Calculations on vacancy-mediated migration of palladium in Ru2Al3 (I4/mmm) (replacing ruthenium, with a ruthenium-site vacancy as its partner) with RPBE on r2SCAN geometries (remark: the same calculation in r2SCAN missed its lab check; an upper bound) yield a diffusion activation energy at constant vacancy concentration of 2.91 eV.
Calculations on vacancy-mediated migration of scandium in ZrSi2 (Cmcm) (replacing Zr, paired with a vacancy on the Zr sublattice, axis lengths c < a < b) with PBEsol on r2SCAN geometries (remark: the same calculation in r2SCAN missed its lab check) yield a diffusion activation energy at constant vacancy concentration of 5.26 eV.